{"compound": "CaLaFe4Ge4", "space_group": "P4/mmm", "method": "r2SCAN", "bulk modulus [GPa]": 92}
{"compound": "Y6ScAlN8", "space_group": "P2/m", "method": "HSE06", "calculated E_gap [eV]": 1.15}
{"compound": "ordered Mg0.4Zn0.6O", "space_group": "Imm2", "system": "-4.5% biaxial strain in the (001) plane, other dimensions held", "method": "PBEsol", "strain energy [meV per atom]": 48.49, "mean in-plane stress σ∥ (positive = tensile) [GPa]": -15.67}
{"compound": "HfCr2AlC2", "space_group": "P6_3/mmc", "method": "PBEsol", "polycrystalline shear wave velocity [km/s]": 3.824, "ΘD (elastic) [K]": 556.8}
{"compound": "Ti8Cr", "space_group": "I4/mmm", "method": "PBEsol", "ΔEf [eV/atom]": 0.08}
{"compound": "Mg2CdSe2Te", "space_group": "Cmc2_1", "method": "HSE06", "ΔEf [eV/atom]": -1.10}
{"compound": "Co4P6N12S", "space_group": "I-43m", "method": "PET-OMat-S (machine-learned potential)", "remark": "not the ground state", "aggregate compressional wave velocity VP [km/s]": 7.746, "polycrystalline shear wave velocity [km/s]": 4.324, "ΘD (elastic) [K]": 625.4}
{"compound": "TiSi3C4", "space_group": "Amm2", "method": "revTPSS", "remark": "doubtful", "effective mass of electrons [m0]": 0.44}